Compound  Space group  System  Theory  Remark  Formation energy [eV/atom]  experiment
TiSSe  P63mc  sheet, number of layers: 1  PBE+D3(BJ)  -  -1.2  -
AlSc2Y2N5  R3m  -  GGA-PBEsol  -  -1.7  -
AlGa2NP2  Imm2  -  PET-OMat-S (machine-learned potential)  -  -0.4  -
Si4GeSn3  P2  -  LAK  -  0.2  -
TiHfPbSrO6  Pmmm  -  MACE-MPA-0 (machine-learned potential)  -  -3.0  -
Zr2LaKO6  I-42m  -  MACE-MPA-0 (machine-learned potential)  -  -3.3  -
Co5IrMoW  Amm2  -  MS2  doubtful: it includes the strain energy of another functional's geometry  -0.1  -
Pb6S5Se  C2/m  -  LAK  doubtful: it includes the strain energy of another functional's geometry  -0.8  -
ferric oxide (Fe2O3)  R-3c  -  r2SCAN+rVV10  doubtful: it includes the strain energy of another functional's geometry  -1.4  formation enthalpy = -824.2 kJ/mol, or -1.708 eV/atom (haematite, 298.15 K)
Ga2AlIn3Sb6  C2  -  PBE+D3(BJ)  doubtful: it includes the strain energy of another functional's geometry  -0.1  -
Ti3CN2  Immm  -  DFT-LDA  doubtful: it includes the strain energy of another functional's geometry  -1.8  -
Sn2SSe2Te  Pm  -  r2SCAN+D3(BJ)  -  -0.4  -
SnZnO2  Cm  -  SevenNet-l3i5+D3(BJ) (machine-learned potential)  -  -1.3  -
NbTaAg2O6  C2  -  GGA-PBE  -  -2.0  -
K2TaNbO6  Fm-3m  -  rSCAN  doubtful: it includes the strain energy of another functional's geometry  -2.9  -
3R-MoSe2  R3m  -  DFT-LDA  doubtful: it includes the strain energy of another functional's geometry  -0.7  MoSe2 (P63/mmc): formation enthalpy = -234.4 kJ/mol (298 K, fluorine combustion calorimetry)